DFT results

crystal, system, theory, volume [Å³ per atom]
alpha-sodium cobalt oxide, ε_biax = +1% in the (0001) plane, PBEsol, 9.5